r2SCAN meta-GGA predicts that P substituting for O (P(O)) (4-fold site) in Ca2 O3 Zn1 (Cmc2₁, no. 36) (1-in-24 replacement) (remark: doubtful: the result may have an error that comes from the set-up or the analysis) has a mean distance from the doped site to its 4 nearest neighbours of 2.456 Å.

DFT (PBEsol) gives Au substituting for Ag (Au(Ag)) in Ag3 As1 O4 (R3c, no. 161) (1-in-12 replacement) (remark: doubtful: the result may have an error that comes from the set-up or the analysis) a mean distance from the doped site to its 4 nearest neighbours of 2.469 Å.

r2SCAN meta-GGA predicts that Al substituting for B (Al(B)) in β-NaBH₄ (P4₂/nmc, no. 137) (1-in-8 replacement) has a mean distance from the doped site to its 4 nearest neighbours of 1.601 Å and a change in volume per atom of 7.235 %.

r2SCAN meta-GGA predicts that C substituting for N (C(N)) in ADP (H₆PNO₄) (I4̄2d, no. 122) (1-in-4 replacement) has a mean distance from the doped site to its 4 nearest neighbours of 1.086 Å and a change in volume per atom of 8.320 %.

DFT (PBEsol) gives Ag substituting for Fe (Ag(Fe)) in Fe1 S4 Yb2 (I4₁/amd, no. 141) (1-in-4 replacement) (remark: doubtful) a mean distance from the doped site to its 4 nearest neighbours of 2.464 Å.

HSE06 hybrid DFT gives Pt substituting for Ge (Pt(Ge)) (site 2 of 2) in Ge1 S2 (Fdd2, no. 43) (1-in-12 replacement) a mean distance from the doped site to its 4 nearest neighbours of 2.255 Å and a change in volume per atom of 5.607 %.

r2SCAN meta-GGA gives Pt substituting for Si (Pt(Si)) (site 1 of 2) in O2 Si1 (P2₁2₁2₁, no. 19) (Pt doping level: 6.25%) a mean distance from the doped site to its 4 nearest neighbours of 1.896 Å and a change in volume per atom of 0.695 %.

r2SCAN meta-GGA predicts that Sb substituting for P (Sb(P)) in O5 P1 W1 (C2/c, no. 15) (1-in-4 replacement) has a mean distance from the doped site to its 4 nearest neighbours of 2.089 Å and a change in volume per atom of -2.091 %.

r2SCAN meta-GGA gives Sb substituting for Te (Sb(Te)) (next to 2 Cd and 2 Zn) in Cd1 S1 Te3 Zn3 (Pmm2, no. 25) (1-in-12 replacement) (remark: doubtful: the k-mesh, or the interpolation on it, may be too coarse) a mean distance from the doped site to its 4 nearest neighbours of 2.696 Å.

r2SCAN meta-GGA predicts that Br substituting for Cl (Br(Cl)) (site 2 of 3) in Ag1 Cl1 (R3m, no. 160) (1-in-12 replacement) has a mean distance from the doped site to its 4 nearest neighbours of 2.697 Å.

r2SCAN meta-GGA gives Sb substituting for Sn (Sb(Sn)) in Na2 S6 Sn2 Zn1 (Fdd2, no. 43) (1-in-8 replacement) (remark: doubtful: the cell, or its vacuum, may be too small for this result) a mean distance from the doped site to its 4 nearest neighbours of 2.517 Å.

r2SCAN meta-GGA predicts that Pd substituting for vanadium (Pd(V)) in O6 Ti2 V1 (C222, no. 21) (1-in-4 replacement) has a mean distance from the doped site to its 4 nearest neighbours of 1.994 Å and a change in volume per atom of -6.911 %.

DFT (PBEsol) predicts that Ni substituting for B in CuBC4N4 (P-43m) (1 in 4) has a mean distance from the doped site to its 4 nearest neighbours of 1.808 Å and a change in volume per atom of 0.635 %.

r2SCAN+D3(BJ) gives Zr substituting for Bi (Zr(Bi)) (site 2 of 2) in Bi2 O4 Sr1 (C2/m, no. 12) (1-in-8 replacement) a mean distance from the doped site to its 4 nearest neighbours of 2.021 Å and a change in volume per atom of -2.830 %.

r2SCAN meta-GGA predicts that Zr substituting for Cu (Zr(Cu)) in chalcopyrite CuInTe₂ (1-in-8 replacement) has a mean distance from the doped site to its 4 nearest neighbours of 2.814 Å and a change in volume per atom of 3.652 %.

HSE06 hybrid DFT predicts that Ge substituting for Si (Ge(Si)) in Hf1 O7 Si2 Sn1 (C2, no. 5) (Ge doping level: 25%) has a mean distance from the doped site to its 4 nearest neighbours of 1.744 Å.

DFT (PBEsol) gives V substituting for Pt (4-fold site) in Pt2Si (P31m) (1 in 18) (remark: doubtful: a reported test of magnetic order or of stability may not show what is said of it) a mean distance from the doped site to its 4 nearest neighbours of 2.475 Å and a change in volume per atom of 0.132 %.

HSE06 hybrid DFT gives Ag substituting for Si (Ag(Si)) in beta-Lu₂Si₂O₇ (1-in-6 replacement) a mean distance from the doped site to its 4 nearest neighbours of 1.990 Å and a change in volume per atom of 3.355 %.